Computed values

cesium nickel ferrocyanide (Cs2NiFe(CN)6) [Fm-3m, No. 225] was studied in r2SCAN (remark: without LO-TO splitting), where its highest zone-center phonon frequency equals 2198 cm⁻¹. B2 MgRh was studied in r2SCAN (remark: without LO-TO splitting), where its highest zone-center phonon frequency equals 283 cm⁻¹. Within r2SCAN+rVV10, AsMgSbSr2 [Cmc2_1, No. 36] (remark: without LO-TO splitting) is found to have a highest zone-center phonon frequency of 261 cm⁻¹. Within r2SCAN+rVV10, Cs2IrOCl5 [Cmcm] (remark: without LO-TO splitting) is found to have a highest zone-center phonon frequency of 819 cm⁻¹. Ni2Sc2Sn [P4/mbm, No. 127] was studied in r2SCAN (remark: without LO-TO splitting), where its highest zone-center phonon frequency equals 238 cm⁻¹. stannite Ag2CdSe4Sn was studied in r2SCAN+rVV10 (remark: has imaginary modes; without LO-TO splitting), where its highest zone-center phonon frequency equals 231 cm⁻¹. Within r2SCAN+U, O3TiV [R3c, No. 161] (remark: without LO-TO splitting) is found to have a highest zone-center phonon frequency of 644 cm⁻¹. Within r2SCAN+U, B6Ba2CoO12 [R-3, No. 148] (remark: without LO-TO splitting) is found to have a highest zone-center phonon frequency of 1541 cm⁻¹. Within r2SCAN, Hf2FePtBi2 [I-42d] (remark: without LO-TO splitting) is found to have a highest zone-center phonon frequency of 249 cm⁻¹. F6Hg2Ni2O [Fd-3m, No. 227] was studied in r2SCAN+U (remark: without LO-TO splitting), where its highest zone-center phonon frequency equals 511 cm⁻¹. AgO14P4Ru2 [P-1, No. 2] was studied in r2SCAN (remark: without LO-TO splitting), where its highest zone-center phonon frequency equals 1145 cm⁻¹. Within r2SCAN, DyLiS2 [R-3m, No. 166] (remark: without LO-TO splitting) is found to have a highest zone-center phonon frequency of 289 cm⁻¹. Ca3Ge4Ir4 [I-43m, No. 217] was studied in r2SCAN (remark: without LO-TO splitting), where its highest zone-center phonon frequency equals 308 cm⁻¹. Fe2O5Pd [C2/c, No. 15] was studied in r2SCAN+U (remark: without LO-TO splitting), where its highest zone-center phonon frequency equals 669 cm⁻¹. hafnium pentatelluride (HfTe5) [Cmcm, No. 63] was studied in r2SCAN+rVV10 (remark: without LO-TO splitting), where its highest zone-center phonon frequency equals 210 cm⁻¹. Within PBEsol+U, BCu3O5 [P2_1/c, No. 14] (remark: without LO-TO splitting) is found to have a highest zone-center phonon frequency of 1302 cm⁻¹. Within r2SCAN, CaIn [I4/mmm, No. 139] (remark: without LO-TO splitting) is found to have a highest zone-center phonon frequency of 199 cm⁻¹. As3Ca2CuZn2 [P6_3/mmc, No. 194] was studied in r2SCAN (remark: without LO-TO splitting), where its highest zone-center phonon frequency equals 252 cm⁻¹. Within r2SCAN, lanthanum orthoantimonate (LaSbO4) [P2_1/c, No. 14] (remark: without LO-TO splitting) is found to have a highest zone-center phonon frequency of 708 cm⁻¹. Within r2SCAN, LaTiGe3 [P63/mmc] (remark: without LO-TO splitting) is found to have a highest zone-center phonon frequency of 289 cm⁻¹. Within r2SCAN+U, MgO12V5 [P1, No. 1] (remark: without LO-TO splitting) is found to have a highest zone-center phonon frequency of 984 cm⁻¹. Within r2SCAN, Ba2In2O5 [P4/mmm] (remark: without LO-TO splitting) is found to have a highest zone-center phonon frequency of 712 cm⁻¹. Nb2O8Te [C2/m, No. 12] was studied in r2SCAN (remark: without LO-TO splitting), where its highest zone-center phonon frequency equals 941 cm⁻¹. O4Y2Zn [C2/m, No. 12] was studied in r2SCAN (remark: without LO-TO splitting), where its highest zone-center phonon frequency equals 699 cm⁻¹. Within r2SCAN, lanthanum yttrium oxide (LaYO3) [P2_1/m, No. 11] (remark: without LO-TO splitting) is found to have a highest zone-center phonon frequency of 599 cm⁻¹. La2Ag2O2TeSe [P4mm] was studied in r2SCAN (remark: without LO-TO splitting), where its highest zone-center phonon frequency equals 421 cm⁻¹. Within r2SCAN+rVV10, CuInTe2 [I-42d] (remark: without LO-TO splitting) is found to have a highest zone-center phonon frequency of 176 cm⁻¹. Within r2SCAN+rVV10, Ba2HgS5 [Pnma] (remark: without LO-TO splitting) is found to have a highest zone-center phonon frequency of 462 cm⁻¹. Within r2SCAN+U, F6SnVZn [P-31c, No. 163] (remark: without LO-TO splitting) is found to have a highest zone-center phonon frequency of 468 cm⁻¹. FeW3(PO4)6 [P1] was studied in r2SCAN+U (remark: without LO-TO splitting), where its highest zone-center phonon frequency equals 1288 cm⁻¹. Ca2MoO5 [C2, No. 5] was studied in r2SCAN (remark: without LO-TO splitting), where its highest zone-center phonon frequency equals 818 cm⁻¹. C8Cs4N8S8U [P4/n, No. 85] was studied in r2SCAN+rVV10 (remark: without LO-TO splitting), where its highest zone-center phonon frequency equals 2139 cm⁻¹.